Simulation summary

[transition-state theory on r²SCAN+rVV10] compacted SiO2 glass, reaction Si-O + HF → Si-F + H-O of one molecule with one Si-O bond, single site chosen for a low-energy product: bond length 1.64 Å, Si under attack with 4 O neighbors, departing O with 2 Si neighbors and a bond angle of 123° (remark: not checked against measurements; the glass is a bond-switching model; a higher saddle may lie on the way; no tunnelling or back reaction): log10 prefactor (s⁻¹, incl. ZPE term, 900 °C) = 13.1
[transition-state theory on r²SCAN+rVV10] amorphous SiCN:H with a hydrogen content of 39 at.% (simulation cell Si36N22C28H54), reaction Si-N + H2S → Si-SH + H-N of one molecule with one Si-N bond, at one representative 1.73 Å Si–N bond, attacked Si coordinated by 2 N and 2 C, leaving N by 1 H and 2 Si at 121° and 123° to that bond (remark: not checked against measurements; the glass is a bond-switching model; the attacked bond doesn't fully break; no tunnelling or back reaction): log10 prefactor (s⁻¹, incl. ZPE term, 25 °C) = 11.8, lg k at 400 °C (rate constant k in s⁻¹, reactant molecule already beside the bond) = -1.5, log10 of the reaction rate per bond in s⁻¹ at 400 °C, in equilibrium with the gas at 1 bar = -7.5, log10 prefactor (s⁻¹, incl. ZPE term, 400 °C) = 12.2, lg k at 900 °C (rate constant k in s⁻¹, reactant molecule already beside the bond) = 4.4, log10 of the reaction rate per bond in s⁻¹ at 900 °C, in equilibrium with the gas at 1 bar = -2.1